Calculated properties

We ran LDA on ordered PbS0.25Te0.125Se0.625 [#139] (remark: doubtful: it includes the strain energy of another functional's geometry) and found that its ΔE_mix vs. P4/mmm Pb4STe3 and P4/mmm Pb4SSe3 is 8.647 meV/atom.

We ran r2SCAN on ordered PbS0.25Te0.25Se0.5 [#123] and found that its ΔE_mix vs. P4/mmm Pb4STe3 and P4/mmm Pb4SSe3 is 11.3 meV/atom.